Task: estimate the PET-OMat-S (machine-learned potential) result for NiRu3 (space group Pm-3m).
Answer: average volume per atom 13.1 Å3/atom

Task: estimate the r2SCAN result for the neutral point defect V_C (2-fold site) in rhombohedral B4C (space group No. 166) (30-site supercell, μ_C at the C-rich limit) (remark: doubtful: it includes the strain energy of another functional's geometry).
Answer: formation energy E_f 0.26 eV

Task: estimate the PET-MAD-S 1.6 (machine-learned potential) result for Ta2VB6 (space group No. 166).
Answer: E_form -0.73 eV atom⁻¹

Task: estimate the LDA result for the (100) surface of VMoC (space group I-4m2) (6.2 Å film).
Answer: WF 4.77 eV

Q: What does r²SCAN+SOC give for the point defect Al_Si (next to 3 Hf, 2 Si and 4 Ti) in HfTiSi2 (space group No. 31) (1/16 substitution) (remark: doubtful: it includes the strain energy of another functional's geometry)?
A: The energy of substitution is 0.74 eV.

Task: estimate the PBE result for the neutral point defect Al_i in Sc2GaAlO6 (space group No. 146) (periodic cell with 40 atoms).
Answer: calculated widest band gap in the vicinity of the Fermi level 1.891 eV and calculated occupied-unoccupied gap 0.152 eV

Q: What does PBEsol give for the neutral point defect V_Ge (site 3 of 5) in SiGe5N8 (space group No. 9) (pure-element reservoirs, 28-atom supercell)?
A: The formation energy E_f is 9.45 eV.

Task: estimate the PBE result for the point defect P_C in TiMo3C2N2 (space group No. 164) (25% P doping).
Answer: D(E) averaged from about 0.4 eV below to about 0.4 eV above E_F 0.374 states/eV per atom

Task: estimate the HSE06 result for a freestanding sheet of WZrSe4 (remark: doubtful: this k-mesh is coarse for a metal).
Answer: WF 5.99 eV

Task: estimate the PBE+D3 result for the (11-20) surface of AuInTe2 (space group R3m) (9.1 Å film) (remark: doubtful: it includes the strain energy of another functional's geometry).
Answer: specific surface energy 0.30 J m-2

Task: estimate the rev-vdW-DF2 result for a freestanding sheet of Sn2Ge2Se3Te (space group No. 6) (2 layers thick).
Answer: avg. NN distance r_NN 2.710 Å, thickness d from the bottommost to the topmost atom 20.64 Å and mean interlayer distance 11.84 Å

Q: What does PBE give for the point defect Mn_Co in CoNiSi4 (space group No. 59) (1/4 substitution)?
A: The lattice parameter along the a axis is 3.805 Å, the b-axis length is 5.415 Å, the unit cell dimension c is 7.625 Å, the average distance from the dopant site to its 8 nearest neighbors is 2.326 Å and the relative variation of the volume per atom is 0.755 %.

Task: estimate the r²SCAN+D3(BJ) result for the neutral point defect P_Cd (3-fold site) in KCd4P3 (space group No. 166) (biaxially strained by -3% in the (0001) plane, cell of 32 atoms) (remark: doubtful: the moment doesn't fit the electron count, so bands are partly filled on this k-mesh).
Answer: total magnetization of the cell 0.631 μB and maximum local spin moment 0.115 μB

Task: estimate the PBE result for TiAl(10-10) surface (space group No. 164) (film 5.1 angstroms in thickness).
Answer: avg. NN distance r_NN 2.710 Å, slab thickness between the outermost nuclei 3.191 Å and minimum interatomic distance 2.704 Å

Task: estimate the HSE06@PBE result for GaAlP2(100) surface (space group No. 115) (film 5.8 angstroms in thickness).
Answer: E_vac − E_VBM 6.02 eV

Q: What does optB88-vdW give for Zn3CdTeSe3 (space group No. 160)?
A: The direction-averaged hole mass m_h (harmonic mean) is 0.197 mₑ.

Task: estimate the HSE06 result for ScInN2 (space group No. 123).
Answer: calculated VBM–CBM gap 1.67 eV

Q: What does PBEsol give for Hf2GeSi3(100) surface (space group No. 5) (film 4.4 angstroms in thickness)?
A: The specific surface energy is 1.68 J m-2.

Task: estimate the r2SCAN result for L10 CoNi(110) surface (film 10.3 angstroms in thickness).
Answer: WF 4.66 eV

Task: estimate the PBE result for the (11-20) surface of B2NP (space group P3m1) (8.6 Å film).
Answer: E_vac − E_VBM 4.68 eV

Task: estimate the RPBE+D3 result for wurtzite CdTe (space group P63mc) (remark: doubtful: it includes the strain energy of another functional's geometry).
Answer: E_form -0.37 eV atom⁻¹
In the lab, CdTe (F-43m) shows a formation enthalpy of -23.5 kcal/mol (298 K).

Q: What does EAM (force field) give for TiCuAl2(100) surface (space group No. 44) (film 8.2 angstroms in thickness)?
A: The specific surface energy is 1.36 J m-2.

Task: estimate the HSE06@PBE result for Ga2AlInO6 (space group No. 8).
Answer: calculated VBM–CBM gap 4.07 eV

Task: estimate the PBEsol result for TaVO5(100) surface (space group No. 31) (film 9.4 angstroms in thickness).
Answer: E_vac − E_VBM 6.72 eV